DFT results

| formula | system | functional | remark | ¹⁷O NMR quadrupolar coupling parameter C_Q [MHz] | asymmetry parameter of the nuclear quadrupole interaction |
|---|---|---|---|---|---|
| amorphous InGaZnO4 (cooled at 3 K/ps) | O atom (neighbours Zn at 1.99 Å (which has 4 O), Zn at 2.04 Å (4 O), Zn at 2.08 Å (5 O), In at 2.20 Å (6 O); 2.51 Å from the defect) at interstitial H (charge -1; as H on metal; nearest metals Zn at 1.6 Å, Zn at 1.9 Å, In at 2.5 Å, Zn at 2.7 Å and In at 2.8 Å) | DFT (r2SCAN) | such values missed their lab check; a learned potential made the glass; usually not the lowest form at this charge; includes a lasting rearrangement of the glass | 2.45 | 0.78 |